Computed values

## amorphous ternary oxide containing indium and gallium in a mole ratio of 1 to 2, In atom (bonded to 7 O at 2.08 to 2.62 Å), quenched structure 7, no defects
HSE06 on r2SCAN geometries results
remark: such values missed their lab check, which had only other elements; a learned potential made the glass
C_Q (e²qQ/h) of ¹¹⁵In: -274 MHz

## amorphous ternary oxide containing indium and gallium in a mole ratio of 1 to 1, In atom (bonded to 4 O; to 5 O without the defect; 2.38 Å from the defect) at an O vacancy (charge +2; the missing O was bonded to 3 In and 1 Ga; nearest metals In at 2.4 Å, In at 2.4 Å, Ga at 2.5 Å, In at 2.6 Å and Ga at 3.1 Å)
r2SCAN results
remark: such values missed their lab check, which had only other elements; a learned potential made the glass; includes a lasting rearrangement of the glass
C_Q (e²qQ/h) of ¹¹⁵In: 267 MHz
asymmetry parameter η of the electric field gradient tensor: 0.64

## amorphous ternary oxide containing indium and gallium in a mole ratio of 2 to 1, In atom (bonded to 5 O; to 6 O without the defect; 2.56 Å from the defect) at an O vacancy holding one H (charge +1; as H on metal; the missing O was bonded to 4 In; nearest metals In at 2.2 Å, In at 2.2 Å, In at 2.5 Å, In at 2.6 Å and Ga at 3.6 Å)
HSE06 on r2SCAN geometries results
remark: such values missed their lab check, which had only other elements; a learned potential made the glass
C_Q (e²qQ/h) of ¹¹⁵In: 341 MHz

## amorphous mixed oxide of indium, gallium and zinc in the atomic proportions 3:1:1, In atom (bonded to 5 O; to 6 O without the defect; 2.65 Å from the defect) at an O vacancy (charge +2; the missing O was bonded to 4 In; nearest metals In at 2.2 Å, In at 2.5 Å, In at 2.6 Å, In at 2.7 Å and In at 3.1 Å)
r2SCAN results
remark: such values missed their lab check, which had only other elements; a learned potential made the glass; the sign means little, as η is near 1
C_Q (e²qQ/h) of ¹¹⁵In: 203 MHz
asymmetry parameter η of the electric field gradient tensor: 0.90

## amorphous mixed oxide of indium, gallium and zinc in the atomic proportions 2:1:3, In atom (bonded to 4 O; 3.70 Å from the defect) at an O vacancy holding one H (charge -1; as H on metal; the missing O was bonded to 3 In; nearest metals In at 2.1 Å, In at 2.6 Å, In at 2.6 Å, Ga at 2.6 Å and Ga at 3.1 Å)
r2SCAN results
remark: such values missed their lab check, which had only other elements; a learned potential made the glass; the structure isn't a minimum in HSE06; it may ionize in a larger cell; metals trap two of the electrons, and in HSE06 such forms are almost never as stable as charge +1
C_Q (e²qQ/h) of ¹¹⁵In: 84 MHz
asymmetry parameter η of the electric field gradient tensor: 0.59

## amorphous In-Ga-Zn oxide (In:Ga:Zn = 4:2:3), In atom (with a share of the trapped electrons; neighbours O at 2.12, 2.15 and 2.26 Å; nearest metal Zn at 2.80 Å; 1.91 Å from the defect) at an O vacancy (charge 0; the missing O was bonded to 2 In and 2 Zn; nearest metals Zn at 1.8 Å, In at 1.9 Å, Zn at 2.1 Å, In at 2.4 Å and Ga at 3.4 Å)
r2SCAN results
remark: such values missed their lab check, which had only other elements; a learned potential made the glass
C_Q (e²qQ/h) of ¹¹⁵In: 314 MHz
asymmetry parameter η of the electric field gradient tensor: 0.35

## amorphous ternary oxide containing indium and zinc in a mole ratio of 1 to 2, In atom (bonded to 6 O; 3.38 Å from the defect) at interstitial H (charge -1; as H on metal; nearest metals Zn at 1.6 Å, Zn at 1.9 Å, In at 2.2 Å, Zn at 3.0 Å and In at 3.4 Å)
LAK on r2SCAN geometries results
remark: such values missed their lab check, which had only other elements; a learned potential made the glass; usually not the lowest form at this charge
C_Q (e²qQ/h) of ¹¹⁵In: -205 MHz

## amorphous mixed oxide of indium, gallium and zinc in the atomic proportions 3:2:1, In atom (with a share of the trapped electrons; neighbours O at 2.16, 2.21 and 2.48 Å; nearest metal In at 2.97 Å; 3.63 Å from the defect) at an O vacancy holding one H (charge -1; as H on metal; the missing O was bonded to 1 In, 2 Ga and 1 Zn; nearest metals Ga at 1.8 Å, Ga at 2.2 Å, In at 2.5 Å, Ga at 3.0 Å and Zn at 3.2 Å)
HSE06 on r2SCAN geometries results
remark: such values missed their lab check, which had only other elements; a learned potential made the glass; it may ionize in a larger cell; metals trap two of the electrons, and in HSE06 such forms are almost never as stable as charge +1; includes a lasting rearrangement of the glass
C_Q (e²qQ/h) of ¹¹⁵In: 344 MHz
asymmetry parameter η of the electric field gradient tensor: 0.61

## amorphous ternary oxide containing indium and zinc in a mole ratio of 5 to 1, In atom (bonded to 5 O; 3.96 Å from the defect) at an O vacancy holding two H (charge 0; as two H on metals; the missing O was bonded to 3 In; nearest metals In at 1.8 Å, In at 2.2 Å, In at 2.3 Å, In at 3.1 Å and In at 3.3 Å)
LAK on r2SCAN geometries results
remark: such values missed their lab check, which had only other elements; a learned potential made the glass; includes a lasting rearrangement of the glass
C_Q (e²qQ/h) of ¹¹⁵In: -153 MHz

## In2O3 with an amorphous structure, In atom (bonded to 5 O; 3.80 Å from the defect) at interstitial H (charge -1; as H on metal; nearest metals In at 2.1 Å, In at 2.2 Å, In at 2.4 Å, In at 2.5 Å and In at 3.2 Å)
LAK on r2SCAN geometries results
remark: such values missed their lab check, which had only other elements; a learned potential made the glass; usually not the lowest form at this charge; includes a lasting rearrangement of the glass
C_Q (e²qQ/h) of ¹¹⁵In: -130 MHz

## amorphous mixed oxide of indium, gallium and zinc in the atomic proportions 5:1:3, In atom (bonded to 5 O; 3.57 Å from the defect) at interstitial H (charge -1; as a hydroxyl; nearest metals Zn at 2.6 Å, In at 2.6 Å, Ga at 2.6 Å, Zn at 2.6 Å and Ga at 2.7 Å)
HSE06 on r2SCAN geometries results
remark: such values missed their lab check, which had only other elements; a learned potential made the glass; it may ionize in a larger cell; metals trap two of the electrons, and in HSE06 such forms are almost never as stable as charge +1; includes a lasting rearrangement of the glass; the sign means little, as η is near 1
C_Q (e²qQ/h) of ¹¹⁵In: -236 MHz

## amorphous ternary oxide containing indium and zinc in a mole ratio of 2 to 1, In atom (bonded to 5 O; 3.51 Å from the defect) at an O vacancy (charge 0; the missing O was bonded to 3 In; nearest metals In at 1.6 Å, In at 2.0 Å, In at 2.4 Å, Zn at 3.1 Å and In at 3.5 Å)
LAK on r2SCAN geometries results
remark: such values missed their lab check, which had only other elements; a learned potential made the glass
C_Q (e²qQ/h) of ¹¹⁵In: -200 MHz